{"compound": "monoclinic Sr2P6O17", "space_group": "P21", "method": "r2SCAN", "average Bader volume of Sr [Å3]": 17.3, "average Bader volume of P [Å3]": 2.9, "average Bader volume of O [Å3]": 16.4}
{"compound": "YPt4Ga2Al", "space_group": "R-3m", "method": "r2SCAN", "average Bader volume of Y [Å3]": 14.9, "average Bader volume of Pt [Å3]": 22.6, "average Bader volume of Ga [Å3]": 12.5, "average Bader volume of Al [Å3]": 4.4}
{"compound": "Y8MgNi2Al", "space_group": "Imm2", "method": "r2SCAN", "average Bader volume of Y [Å3]": 22.6, "average Bader volume of Mg [Å3]": 25.8, "average Bader volume of Ni [Å3]": 31.7, "average Bader volume of Al [Å3]": 40.0}
{"compound": "tetragonal SrAg3Ga", "space_group": "I4mm", "method": "r2SCAN", "average Bader volume of Sr [Å3]": 20.2, "average Bader volume of Ag [Å3]": 24.2, "average Bader volume of Ga [Å3]": 20.2}
{"compound": "tetragonal CsAl(NH2)4", "space_group": "P4/n", "method": "r2SCAN+rVV10", "average Bader volume of Cs [Å3]": 34.3, "average Bader volume of Al [Å3]": 3.8, "average Bader volume of N [Å3]": 18.6, "average Bader volume of H [Å3]": 3.7}
{"compound": "cubic Sc2PdAu", "space_group": "Fm-3m", "method": "r2SCAN", "average Bader volume of Sc [Å3]": 10.9, "average Bader volume of Pd [Å3]": 24.9, "average Bader volume of Au [Å3]": 27.8}
{"compound": "La2Zn5In3", "space_group": "Ibam", "method": "r2SCAN", "average Bader volume of La [Å3]": 24.6, "average Bader volume of Zn [Å3]": 19.0, "average Bader volume of In [Å3]": 25.3}
{"compound": "warwickite-type MgGaO(BO3)", "method": "r2SCAN", "average Bader volume of Mg [Å3]": 4.6, "average Bader volume of Ga [Å3]": 7.1, "average Bader volume of B [Å3]": 1.5, "average Bader volume of O [Å3]": 13.1}
{"compound": "Rh5PdAl4", "space_group": "P4/mmm", "method": "r2SCAN", "average Bader volume of Rh [Å3]": 20.0, "average Bader volume of Pd [Å3]": 15.9, "average Bader volume of Al [Å3]": 4.8}
{"compound": "C5H3AgO3", "space_group": "P21/c", "method": "r2SCAN+rVV10", "average Bader volume of Ag [Å3]": 19.2, "average Bader volume of H [Å3]": 5.8, "average Bader volume of C [Å3]": 9.2, "average Bader volume of O [Å3]": 13.5}
{"compound": "monoclinic Ba6AgIn2N", "space_group": "P21/c", "method": "r2SCAN", "average Bader volume of Ba [Å3]": 34.5, "average Bader volume of Ag [Å3]": 41.5, "average Bader volume of In [Å3]": 68.8, "average Bader volume of N [Å3]": 20.7}
{"compound": "tetragonal MnAu5Zn4", "space_group": "P4/mmm", "method": "r2SCAN", "average Bader volume of Mn [Å3]": 11.2, "average Bader volume of Au [Å3]": 20.3, "average Bader volume of Zn [Å3]": 11.3}
{"compound": "triclinic La8Fe2Co", "space_group": "P-1", "method": "r2SCAN", "average Bader volume of La [Å3]": 33.0, "average Bader volume of Fe [Å3]": 24.4, "average Bader volume of Co [Å3]": 26.1}
{"compound": "monoclinic Ag2AuGe", "space_group": "C2/c", "method": "r2SCAN", "average Bader volume of Ag [Å3]": 17.2, "average Bader volume of Au [Å3]": 20.7, "average Bader volume of Ge [Å3]": 16.5}
{"compound": "tetragonal Zr4CoRu3", "space_group": "P4/mmm", "method": "r2SCAN", "average Bader volume of Zr [Å3]": 13.4, "average Bader volume of Co [Å3]": 18.4, "average Bader volume of Ru [Å3]": 21.7}
{"compound": "monoclinic C10H10Cl2CoN2O2", "space_group": "C2/c", "method": "r2SCAN+rVV10", "average Bader volume of N [Å3]": 12.8, "average Bader volume of H [Å3]": 5.5, "average Bader volume of Co [Å3]": 12.1, "average Bader volume of C [Å3]": 9.5, "average Bader volume of O [Å3]": 16.1, "average Bader volume of Cl [Å3]": 34.2}
{"compound": "monoclinic AgGa3Al2", "space_group": "C2/m", "method": "r2SCAN", "average Bader volume of Ag [Å3]": 19.1, "average Bader volume of Ga [Å3]": 18.4, "average Bader volume of Al [Å3]": 15.1}
{"compound": "monoclinic Fe6O7F5", "space_group": "C2", "method": "r2SCAN+U", "average Bader volume of Fe [Å3]": 7.6, "average Bader volume of O [Å3]": 12.9, "average Bader volume of F [Å3]": 12.1}
{"compound": "ZnVO3F", "space_group": "P21/m", "method": "r2SCAN", "average Bader volume of Zn [Å3]": 8.9, "average Bader volume of V [Å3]": 6.5, "average Bader volume of O [Å3]": 12.5, "average Bader volume of F [Å3]": 12.2}
{"compound": "orthorhombic Fe2(TeO3)3", "space_group": "Pnma", "method": "r2SCAN+U", "average Bader volume of Fe [Å3]": 8.0, "average Bader volume of Te [Å3]": 16.3, "average Bader volume of O [Å3]": 13.4}
{"compound": "hexagonal Zr3C2Sb", "space_group": "P63/mmc", "method": "r2SCAN", "average Bader volume of Zr [Å3]": 13.1, "average Bader volume of C [Å3]": 15.1, "average Bader volume of Sb [Å3]": 28.5}
{"compound": "monoclinic MnF3·3H2O", "space_group": "P21/c", "method": "r2SCAN+U+rVV10", "average Bader volume of Mn [Å3]": 7.6, "average Bader volume of O [Å3]": 17.7, "average Bader volume of H [Å3]": 1.6, "average Bader volume of F [Å3]": 15.6}
{"compound": "monoclinic Ag2SnAsTe4", "space_group": "P2/m", "method": "r2SCAN+rVV10", "average Bader volume of Ag [Å3]": 20.3, "average Bader volume of Sn [Å3]": 22.4, "average Bader volume of As [Å3]": 21.4, "average Bader volume of Te [Å3]": 31.3}
{"compound": "MgAu2Al2", "space_group": "Pmmn", "method": "r2SCAN", "average Bader volume of Mg [Å3]": 5.7, "average Bader volume of Au [Å3]": 32.9, "average Bader volume of Al [Å3]": 9.3}
{"compound": "orthorhombic PtZnAl2", "space_group": "Cmcm", "method": "r2SCAN", "average Bader volume of Pt [Å3]": 29.4, "average Bader volume of Zn [Å3]": 13.9, "average Bader volume of Al [Å3]": 9.5}
{"compound": "orthorhombic Li6Sr3Nb2O11", "space_group": "Pmma", "method": "r2SCAN", "average Bader volume of Li [Å3]": 3.0, "average Bader volume of Sr [Å3]": 15.8, "average Bader volume of Nb [Å3]": 9.6, "average Bader volume of O [Å3]": 15.5}
{"compound": "orthorhombic Mg3Pt4Ga4", "space_group": "Immm", "method": "r2SCAN", "average Bader volume of Mg [Å3]": 5.9, "average Bader volume of Pt [Å3]": 27.2, "average Bader volume of Ga [Å3]": 14.5}
{"compound": "MgTi2Ir5B2", "space_group": "P4/mbm", "method": "r2SCAN", "average Bader volume of Mg [Å3]": 4.5, "average Bader volume of Ti [Å3]": 9.4, "average Bader volume of Ir [Å3]": 18.9, "average Bader volume of B [Å3]": 6.0}
{"compound": "ZnH2Se2O8", "space_group": "P21/c", "method": "r2SCAN", "average Bader volume of Zn [Å3]": 8.6, "average Bader volume of H [Å3]": 1.6, "average Bader volume of Se [Å3]": 8.3, "average Bader volume of O [Å3]": 16.1}
{"compound": "Rb3Ce2NdS6", "space_group": "C2/m", "method": "r2SCAN+rVV10", "average Bader volume of Rb [Å3]": 28.1, "average Bader volume of Ce [Å3]": 20.7, "average Bader volume of Nd [Å3]": 19.5, "average Bader volume of S [Å3]": 34.6}
{"compound": "tetragonal Ca2IrPd3Ga4", "space_group": "P-4m2", "method": "r2SCAN", "average Bader volume of Ca [Å3]": 13.8, "average Bader volume of Ir [Å3]": 24.2, "average Bader volume of Pd [Å3]": 23.1, "average Bader volume of Ga [Å3]": 16.1}
{"compound": "orthorhombic Zr3Pd4Ge2Si2", "space_group": "Immm", "method": "r2SCAN", "average Bader volume of Zr [Å3]": 14.5, "average Bader volume of Pd [Å3]": 17.8, "average Bader volume of Ge [Å3]": 20.2, "average Bader volume of Si [Å3]": 13.4}